We ran PBEsol+DMFT at 600 K with a fixed double counting, paramagnetic on orthorhombic triiron boride (double counting: fixed, kelvin: 600) and found that its paramagnet's gap by DMFT is 0.0 eV, its mass enhancement by DMFT is 2.9, its electronic heat capacity coefficient γ by DMFT, per formula unit is 65.3 mJ/(mol K²), its paramagnet's largest lasting local moment along one axis by DMFT is 1.6 μB and its largest instantaneous local moment along one axis by DMFT is 2.26 μB. We ran PBEsol+DMFT at 600 K with a fixed double counting, paramagnetic on NiAs-type titanium monoantimonide (double counting: fixed, kelvin: 600) and found that its paramagnet's gap by DMFT is 0.0 eV, its mass enhancement by DMFT is 1.3, its electronic heat capacity coefficient γ by DMFT, per formula unit is 6.6 mJ/(mol K²), its paramagnet's largest lasting local moment along one axis by DMFT is 0.3 μB and its largest instantaneous local moment along one axis by DMFT is 1.66 μB. When CoVO3 (P-1) (double counting: following, kelvin: 600) is calculated with PBEsol+DMFT at 600 K, paramagnetic, the paramagnet's gap by DMFT is 0.0 eV, the paramagnet's largest lasting local moment along one axis by DMFT is 2.8 μB and the largest instantaneous local moment along one axis by DMFT is 2.85 μB. When LaMn2Ge2 (I4/mmm, #139) is calculated with PBEsol+DMFT at 600 K with a fixed double counting, paramagnetic, the paramagnet's gap by DMFT is 0.0 eV, the largest instantaneous local moment along one axis by DMFT is 3.54 μB and the paramagnet's largest lasting local moment along one axis by DMFT is 3.3 μB.